Simulation summary

MnFe2Al (Fm-3m), Au substituting for Al, 1 in 8 / PBEsol+DMFT (remark: not the ground state) / largest screened d-shell local moment in the paramagnetic phase: 2.962 μ_B / highest instantaneous on-site magnetic moment of the d electrons: 3.271 μ_B